Calculated properties

r2SCAN predicts that hexagonal TiRuGe [P-62m, #189] has an energy of formation of -0.68 eV/atom.